First-principles data

Q: What does r2SCAN+D3(BJ) give for a neutral missing Hf atom (site 2 of 2) in Hf3PtSe8 (hafnium platinum selenide) [P-3m1] (36 atoms/cell)?
A: The computed energy gap between occupied and unoccupied states is 0.000 eV.

Task: estimate the DFT-PBEsol result for a P substitutional on S in HgCdSTe [R3m] (site fraction 1/7).
Answer: computed energy gap between occupied and unoccupied states 0.000 eV

Q: What does DFT-HSE06 give for a Cs substitutional on Rb in RbTlBr3 (rubidium thallium bromide) [R-3] (site fraction 1/6)?
A: The computed energy gap between occupied and unoccupied states is 1.770 eV.

Task: estimate the TM result for SnSi2As4 [P-42m].
Answer: computed energy gap between occupied and unoccupied states 0.000 eV

Task: estimate the TM result for a Cl substitutional on S (next to 1 Re and 2 W) in a sheet of TaWReS6 (tantalum tungsten rhenium sulfide) (site fraction 1/30).
Answer: computed energy gap between occupied and unoccupied states 0.529 eV

Task: estimate the DFT-HSE06 result for Sc11Ti2Cu13O26 [P-1] (close pair).
Answer: computed energy gap between occupied and unoccupied states 2.307 eV, total spin magnetic moment of the cell 2 μB and largest atomic spin magnetic moment 0.770 μB

Q: What does DFT-r2SCAN give for a Cl substitutional on O (site 1 of 2) in Mg2FeTaO6 (magnesium iron tantalum oxide) [R3] (16.7% Cl doping) (remark: not the ground state)?
A: The computed energy gap between occupied and unoccupied states is 1.150 eV.

Q: What does DFT-HSE06 give for a nanosheet of Ni5GaSe2 (nickel gallium selenide)?
A: The computed energy gap between occupied and unoccupied states is 0.000 eV.

Task: estimate the DFT (LDA) result for Ga6P3AsSb2 [P3m1].
Answer: computed energy gap between occupied and unoccupied states 0.000 eV

Q: What does DFT-r2SCAN give for a vanadium substitutional on Si in α-cristobalite silica (site fraction 1/8)?
A: The computed energy gap between occupied and unoccupied states is 0.809 eV.

Q: What does DFT-PBEsol give for a neutral missing As atom (site 4 of 6) in GaAl6As6Sb [Cm] (42 atoms/cell)?
A: The computed energy gap between occupied and unoccupied states is 0.000 eV.

Task: estimate the r2SCAN50 result for a S substitutional on Cl in LiAgCl2 (lithium silver chloride) [I-42d] (site fraction 1/16).
Answer: computed energy gap between occupied and unoccupied states 4.689 eV, total spin magnetic moment of the cell 1 μB and largest atomic spin magnetic moment 0.589 μB

Q: What does DFT (LDA) give for ThCr2Si2-type BaCu2S2?
A: The computed energy gap between occupied and unoccupied states is 0.412 eV.

Task: estimate the DD-r2SCANH result for Ti substituting for Sr in SrCu2O2 [I41/amd] (1 in 6).
Answer: computed energy gap between occupied and unoccupied states 1.048 eV

Q: What does DFT-PBEsol give for a neutral missing Ga atom (next to 2 As and 2 Sb) in Ga4PAs2Sb [P-4m2] (32 atoms/cell)?
A: The computed energy gap between occupied and unoccupied states is 0.000 eV.

Task: estimate the DFT (LDA) result for neutral interstitial Cu in In2Ga3As4Sb [Cm] (30 atoms/cell).
Answer: computed energy gap between occupied and unoccupied states 0.000 eV

Task: estimate the SCAN result for an Ag substitutional on Ru (site 1 of 3) in Ru2Ge3 (ruthenium germanide) [P-4c2] (site fraction 1/16).
Answer: computed energy gap between occupied and unoccupied states 0.000 eV

Q: What does DFT-PBEsol give for a Pb substitutional on Ga in Cu2Ga2Se3Te [C2] (site fraction 1/8)?
A: The computed energy gap between occupied and unoccupied states is 0.000 eV.

Task: estimate the DFT (LDA) result for a Ru substitutional on Cu in CuBS2 [I-42d] (site fraction 1/10).
Answer: computed energy gap between occupied and unoccupied states 0.232 eV

Task: estimate the DFT-HSE06 result for a Ta substitutional on Mo in V2WMoTe8 (vanadium tungsten molybdenum telluride) [P3m1] (site fraction 1/4) (remark: doubtful: the moment doesn't fit the electron count, so bands are partly filled on this k-mesh).
Answer: computed energy gap between occupied and unoccupied states 0.000 eV, total spin magnetic moment of the cell 8.5 μB and largest atomic spin magnetic moment 1.402 μB

Q: What does DD-RSH-CAM give for Sn substituting for B in Be2H4BNO3F2 [R3] (1 in 4)?
A: The computed energy gap between occupied and unoccupied states is 4.908 eV, the total spin magnetic moment of the cell is 1 μB and the largest atomic spin magnetic moment is 0.155 μB.

Q: What does DFT-PBEsol give for a neutral missing Rb atom in CsRbCdHgSb2 [P3m1] (24 atoms/cell)?
A: The computed energy gap between occupied and unoccupied states is 0.000 eV.

Task: estimate the DFT-HSE06 result for In4NP3 [R3m].
Answer: computed energy gap between occupied and unoccupied states 0.000 eV

Q: What does DFT-PBEsol give for an As substitutional on Si (site 5 of 5) in Si5C7 [Pm] (site fraction 1/20)?
A: The computed energy gap between occupied and unoccupied states is 0.000 eV.

Q: What does DFT-PBEsol give for a Nb substitutional on Al (next to 1 N) in Al6C3N2 [R-3m] (site fraction 1/24) (remark: doubtful: the moment doesn't fit the electron count, so bands are partly filled on this k-mesh)?
A: The computed energy gap between occupied and unoccupied states is 0.000 eV.

Q: What does HISS give for Si substituting for Bi in a sheet of SrBiSe2F (1 in 4)?
A: The computed energy gap between occupied and unoccupied states is 0.000 eV.

Q: What does AM05 give for La12Ag12BiSb11 (lanthanum silver bismuth antimonide) [P31m]?
A: The computed energy gap between occupied and unoccupied states is 0.000 eV.

Task: estimate the DFT (LDA) result for an Au substitutional on Cd (site 1 of 2) in Cd2HgSe3 (cadmium mercury selenide) [R3] (site fraction 1/8).
Answer: computed energy gap between occupied and unoccupied states 0.000 eV

Task: estimate the DFT-PBEsol result for a Fe substitutional on Mo (next to 4 Mo and 4 W) in WMo3 intermetallic [Fm-3m] (16.7% Fe doping) (remark: doubtful: the moment doesn't fit the electron count, so bands are partly filled on this k-mesh).
Answer: computed energy gap between occupied and unoccupied states 0.000 eV

Task: estimate the vdW-DF3-opt1 result for In3GaAs4 (indium gallium arsenide) [P3m1].
Answer: computed energy gap between occupied and unoccupied states 0.000 eV

Task: estimate the DFT-HSE06 result for a vanadium substitutional on Si in β-NaFeO2-type magnesium silicon nitride (site fraction 1/8).
Answer: computed energy gap between occupied and unoccupied states 2.834 eV, total spin magnetic moment of the cell 1 μB and largest atomic spin magnetic moment 0.969 μB

Task: estimate the DFT-PBEsol result for an In substitutional on Zn (site 4 of 4) in Hg2Zn4STe5 [P1] (site fraction 1/12).
Answer: computed energy gap between occupied and unoccupied states 0.000 eV